First-principles data

crystal & system & method & remark & lower limit of log10 of the uptake rate on Ru(0001) over that on Al2O3 (250 °C) & lower limit of log10 of the uptake rate on Ru(0001) over that on Al2O3 (350 °C) & upper limit of log10 of the uptake rate on Ru(0001) over that on Al2O3 (250 °C) & upper limit of log10 of the uptake rate on Ru(0001) over that on Al2O3 (350 °C) \\
\hline
bare Ru(0001) surface relative to amorphous Al$_{2}$O$_{3}$ with 7.2 OH nm⁻² & initial uptake of (ethylcyclopentadienyl)(pyrrolyl)ruthenium with no inhibitor, partial pressure of the precursor: 10 Pa & transition-state theory on r²SCAN+rVV10 (no better than guessing on published processes) & this method missed its lab check on sticking probabilities; first steps on ideal surfaces, not a film's selectivity; one patch of a glass that a learned potential made; the limits are for a further step that takes 1 s or no time; the slab has a lower form; this approach missed its lab check on selectivity; uptake on Al2O3 is rough; uptake on Ru(0001) may be too high & 0.0 & 0.0 & 4.9 & 4.9 \\